Computed values

We ran HISS on oxygen vacancy near the a-Al2O3/a-In3GaZn2O8 interface (2.3 Å deep in the a-In3GaZn2O8 layer measured from interface 1, bonded to 2 Ga and 1 Zn) (remark: one site in one model; shallow levels aren't counted; includes a wider rearrangement of the stack; a lower structure may be missing) and found that its stable defect charge from VBM to CBM of amorphous In3GaZn2O8 is 2 e. We ran HSE06 on defect complex of an oxygen vacancy and an added hydrogen atom near the a-HfO2/a-In3GaZn2O8 heterointerface (distance from interface 1 into the amorphous In3GaZn2O8: 2.9 Å) (remark: one site in one model; shallow levels aren't counted; the passivant doesn't stay bonded at the defect; includes a wider rearrangement of the stack; its depth differs with its charge) and found that its stable defect charge from VBM to CBM of amorphous In3GaZn2O8 is 3 e.